Simulation summary

r²SCAN run on B₂NTi₄ (space group No. 166) finished: density = 4.64 g/cm^3, energy relative to the most stable decomposition products = 78 meV per atom, cohesive energy (E_coh) = 6.19 eV/atom, density of states at the Fermi energy = 0.79 per eV per atom